Calculated properties

ZrO2:Mg (Pca2₁, 3.12% cation-site substitution, 1.56% of O sites vacant for charge balance), (001) film at +1% biaxial strain, one quasi-random Zr31MgO63 cell
functional: HSE06 on r2SCAN+rVV10 geometries
remark: not checked against measurements
calculated band gap (counting any defect levels): 5.13 eV

polar orthorhombic (Pca21) HfO2 with Y on 6.25% of the cation sites and Nb on 6.25% of the cation sites, stress-free, one quasi-random Hf28Y2Nb2O64 cell, uniform polarization reversal with oxygen crossing the cation planes, through Pbcm
functional: r2SCAN+rVV10
remark: this method missed its lab check; real films switch at far lower fields
intrinsic coercive field from the path's steepest slope (forward): 17.2 MV/cm
intrinsic coercive field from the path's steepest slope (backward): 17.0 MV/cm

reaction Ru(chd)(CO)3* → Ru(CO)3* + chd* on Ru(0001) precovered with 7.5 O per nm², 1.59 nm² cell, chd: 1,3-cyclohexadiene
functional: optB88-vdW//rev-vdW-DF2
remark: the same calculation in rev-vdW-DF2 missed its lab check on clean surfaces' barriers; only an estimate, as no saddle converged
activation barrier from the adsorbed reactant: 2.27 eV
energy of the transition state relative to the gas-phase reactant: -0.16 eV

near-surface diffusion of atomic C into the Rh(110) slab, 1.6 C atoms/nm², from its most stable site up to 2.15 Å deep to that 2.15 to 4.3 Å deep
functional: BEEF-vdW on rescaled rev-vdW-DF2 geometries
overall barrier (without zero-point energy): 1.86 eV

hydrogen interstitial (H_i) in amorphous In-Ga oxide with In:Ga = 1:5, 180-atom sample no. 4, Fermi level at the conduction band minimum, against ½H2
functional: HSE06 (relaxed in HSE06)
remark: a learned potential made the glass; the activation energy is too high, to judge by measurements
lowest formation energy plus long-range migration barrier (charge +1): 0.91 eV

HZO (Pc), oxygen divacancy (VO–VO), polar orthorhombic phase, Hf and Zr in alternate (001) planes, charge -1, spin 1/2, on the O site with 2 Hf and 2 Zr at a mean 2.19 Å and the O site with 2 Hf and 2 Zr at a mean 2.19 Å, about C1 symmetry, nucleus: Zr with 6 O at 2.09 to 2.33 Å, 3.44 Å from the atom with the most spin
functional: HSE06
remark: hardly checked against measurements for such a metal; this charge is never the stable one; much of the isotropic part may be the PAW potential's error; the isotropic part is numerically unsure by about 3 MHz; the orbital term is left out, and may be large; the isotropic part lacks core polarization
principal ⁹¹Zr hyperfine value (smallest in size): 10.0 MHz
principal ⁹¹Zr hyperfine value (middle in size): 12.1 MHz
principal ⁹¹Zr hyperfine value (largest in size): 16.4 MHz

beta-Ga2O3 (C2/m), Si on Ga's site next to a vacancy of Ga, charge -1, spin 1/2, on the Ga site with 4 O at a mean 1.84 Å and the Ga site with 4 O at a mean 1.84 Å, about Cs symmetry, nucleus: Ga with 4 O at 1.83 to 1.87 Å, 4.14 Å from the atom with the most spin, mean of 2 alike
functional: DD-PBE0 on HSE06 geometries
remark: this charge is never the stable one
net spin on the atom (in its Voronoi cell): 0.000 electrons

zinc oxide, Cu-N pair (CuZn–NO), charge 0, spin 1, about C1 symmetry, nucleus: O with 3 Zn at 1.96 to 1.97 Å and 1 Cu at 2.02 Å, 2.02 Å from the atom with the most spin, mean of 2 alike
functional: r2SCAN on HSE06 geometries
remark: in a test radical the isotropic part was over 25% off the all-electron value
isotropic ¹⁷O hyperfine coupling a: -11.0 MHz
axial ¹⁷O hyperfine coupling b (A∥ = a + 2b): -5.56 MHz

two-atom system of uncharged Be and Ba in free space, lowest electronic state found
functional: scalar-relativistic r2SCAN
highest occupied orbital energy (0.9 Å apart): -2.72 eV
highest occupied orbital energy (1 Å apart): -2.65 eV
highest occupied orbital energy (1.1 Å apart): -2.58 eV
highest occupied orbital energy (1.2 Å apart): -2.54 eV
highest occupied orbital energy (1.3 Å apart): -2.51 eV
highest occupied orbital energy (1.4 Å apart): -3.19 eV

gas-phase dissociation Sc(SiMe3)Cl2 → Sc(SiMe3)Cl + Cl
functional: r2SCAN-D4//ωB97X-D3(BJ)
remark: not checked against measurements
bond dissociation energy at 0 K: 5.29 eV

IGZO (P2/m), Ga-vacancy pair (GaZn–VZn), Ga and Zn ordered in rows, charge 0, spin 1/2, about Cs symmetry, nucleus: Ga with 5 O at 1.86 to 2.15 Å, 4.47 Å from the atom with the most spin, mean of 2 alike
functional: DD-PBE0 on HSE06 geometries
remark: this charge is never the stable one
quadrupole coupling eQVzz/h of ⁶⁹Ga: 14.2 MHz
net spin on the atom (in its Voronoi cell): 0.000 electrons

interstitial O in amorphous In-Ga-Zn oxide (In:Ga:Zn = 1:4:1), at a site where it rests at charge 0 as a peroxide ion, with O bonded to Ga at 1.91 Å, Zn at 1.94 Å, and O bonded to Ga at 1.86 Å, In at 2.26 Å, Fermi level at the conduction band minimum, against ½O2
functional: HSE06 (relaxed in HSE06)
remark: a learned potential made the glass; not checked against measurements, and a related check on crystals missed; one site in one model
formation energy (charge -1): 0.25 eV
formation energy (charge -2): -1.51 eV

the reaction Ir(C2H4)Cl2* → IrCl2* + C2H4* on Ir(111)
functional: optB88-vdW//rev-vdW-DF2
remark: the same calculation in rev-vdW-DF2 missed its lab check
activation barrier from the adsorbed reactant: 0.47 eV

sapphire (alumina), C-Cl pair (CAl–ClO), charge +2, atom: Cl with 3 Al at 2.15 to 2.28 Å, 1 C at 2.60 Å and 6 O at 2.62 to 2.72 Å, part of the defect
functional: r2SCAN
Bader charge of Cl (ground state): -0.84 e

amorphous InGaZnO_x (In/Ga/Zn molar ratio 4/2/3), Zn atom (bonded to 4 O; 3.92 Å from the defect) at an O vacancy holding two H (charge +2; as one H on metal and a hydroxyl; the missing O was bonded to 4 In; nearest metals In at 2.1 Å, In at 2.3 Å, In at 2.6 Å, In at 2.6 Å and In at 3.3 Å)
functional: HSE06 on r2SCAN geometries
remark: such values missed their lab check; a learned potential made the glass
quadrupole coupling C_Q of ⁶⁷Zn: 17.2 MHz

diamond cubic Si (Fd-3m), Au on Si's site next to interstitial F, charge -1, spin 1/2, about Cs symmetry, nucleus: Si with 3 Si at 2.31 to 2.33 Å and 1 Au at 2.34 Å, 4.03 Å from the atom with the most spin, mean of 2 alike
functional: HSE06
remark: sensitive to the k-mesh; the isotropic part lacks core polarization
isotropic ²⁹Si hyperfine coupling a: -6.95 MHz
axial ²⁹Si hyperfine coupling b (A∥ = a + 2b): -6.29 MHz

two-atom system of uncharged Na and Pb in free space, lowest electronic state found, relative to the separate atoms
functional: scalar-relativistic r2SCAN
remark: not checked against measurements
interaction energy (0.25 Å apart): 8608.7 eV
interaction energy (0.3 Å apart): 5539.1 eV
interaction energy (0.35 Å apart): 3745.9 eV
interaction energy (0.4 Å apart): 2629.3 eV
interaction energy (0.45 Å apart): 1888.2 eV
interaction energy (0.5 Å apart): 1377.6 eV

W(110) (clean surface), surface W atom (bonded to H and 10 W, and to Si of the adsorbate; level with the adsorbate-free surface's top heavy atom; one of 2 alike) beside reacted SiH3(NiPr2) (split into C6H16NSi (on W) and H (on W)), coverage 0.88 per nm²
functional: RPBE ΔSCF on r2SCAN+rVV10 geometries
remark: its lab check passed, but had no case like this; other products may be lower
core-level W 4f7/2 binding energy (from the Fermi level, calibrated to one measured line): 31.07 eV
core-level W 4f7/2 binding-energy shift (relative to the substrate's own line): -0.32 eV

H⁻ production by DEA to gas-phase GaH2(OH2) with GaH(OH2) as the neutral fragment
functional: PBE0-D3(BJ)//ωB97X-D3(BJ)
remark: not checked against measurements
thermochemical threshold energy at 0 K: 1.20 eV

Si2Cl6 on Si-terminated TaSi2(10-12)
functional: rev-vdW-DF2
longest Cl-Si bond length within the adsorbate: 2.06 Å
Si-Si bond length within the adsorbate: 2.37 Å

amorphous BN with sp² bonding, one NH3 molecule
functional: r2SCAN+rVV10
remark: not checked against measurements; the glass is a bond-switching model; for the intact gas, which may also react with the glass; in some cells a lower path may be missing, or the barrier is only a lower bound for its path, or one of the path's saddles is unconfirmed, so the barrier may be too low
barrier to permeation (highest point of the easiest path through the glass, relative to the free gas, median over 5 cells): 2.38 eV
barrier to permeation with zero-point energy (highest point of the easiest path through the glass, relative to the free gas, median over 5 cells): 2.53 eV

methylated a-SiO2 representing SiOCH, with surface densities of 2.8 nm⁻² for Si-CH3 and 1.4 nm⁻² for OH, reaction O-[C3H9Si]* + Ru(EtCp)2 → O-Ru(EtCp)* + [C3H9Si]EtCp (Ru(EtCp)2 = bis(ethylcyclopentadienyl)ruthenium) at a full inhibitor layer of (diethylamino)trimethylsilane (bound by SiMe3(NEt2) + H* → SiC3H9* + C4H11N; 0.7 per nm²), 1.45 nm² cell
functional: ωB97M-V//r2SCAN+rVV10
remark: not checked against measurements; from a constrained structure, not a true saddle; one patch of a glass that a learned potential made; the slab may have a lower form
transition-state energy (relative to the separated reactants): 3.66 eV
activation barrier (from the adsorbed state): 4.53 eV

antipolar orthorhombic (Pbca) ZrO2 doped with 6.25 cat.% Ge, clamped to the polar phase's (001) plane at +1% biaxial strain, in its own lowest orientation, one quasi-random Zr30Ge2O64 cell
functional: PBEsol
remark: not checked against measurements
energy relative to the polar Pca21 film: 24.8 meV per formula unit

cubic indium oxide, Os substituting for In (OsIn), in its lowest form at each charge
functional: r2SCAN
remark: the supercell may bias an open shell's anisotropy; not checked against measurements
slope of the formation energy with tensile biaxial strain in the (001) plane (charge +1, Fermi level at the valence band top, minimum over orientations): 32 meV/%
slope of the formation energy with tensile biaxial strain in the (001) plane (charge +1, Fermi level at the valence band top, maximum over orientations): 59 meV/%
slope of the formation energy with tensile strain under uniaxial stress along [110] (charge +1, Fermi level at the valence band top, minimum over orientations): 2 meV/%
slope of the formation energy with tensile strain under uniaxial stress along [110] (charge +1, Fermi level at the valence band top, maximum over orientations): 24 meV/%